Task: estimate the r²SCAN ΔSCF on r²SCAN+rVV10 geometries result for an In atom (bonded to 3 Cl, and to 2 O of the surface) of intact adsorbed InCl3 on bare a-InGaZnO$_4$ surface (coverage 0.86 × 10¹⁴ cm⁻²) (remark: its lab check passed, but had no case like this; one small patch, and a learned potential made the glass).
Answer: E$_B$(In 3d5/2) − E$_B$(substrate In 3d5/2) 0.83 eV, initial-state contribution to the In 3d5/2 core-level shift relative to the substrate peak 0.72 eV and core-hole screening contribution to the In 3d5/2 BE shift relative to the substrate signal 0.11 eV